Simulation summary

Task: estimate the DFT (PBEsol) result for antisite disorder in IrSi in Pnma (long-range order parameter 0.76, where 1 is ordered and 0 random) (remark: the lattice partly rebuilt itself on relaxing; a cell changed shape, which a film might not allow).
Answer: density 12.6 g/cm^3 and volumetric strain with respect to the ideal crystal with an equal number of sites (error bar of at least 0.5 percentage points) 3.1 %

Q: What does hybrid DFT (HSE06) give for oxygen interstitial near the heterointerface of an amorphous Al2O3 film on amorphous InGaZnO4 (5.3 Å into the amorphous InGaZnO4 from interface 2, bonded to 1 Ga + 1 O + 1 Zn at charge +2, bonded to 1 Ga + 2 In at charge -2) (remark: one site in one model; a metastable level; the glass itself may hold the carrier; this method missed its lab check)?
A: The thermodynamic transition level ε(0/-1) relative to the valence band maximum of amorphous InGaZnO4 is 2.22 eV, the CTL (0/-1) depth below the a-InGaZnO4 CBM is 0.41 eV, the thermodynamic transition level ε(0/-1) relative to the valence band maximum of amorphous Al2O3 is 2.14 eV and the CTL (0/-1) depth below the a-Al2O3 CBM is 3.30 eV.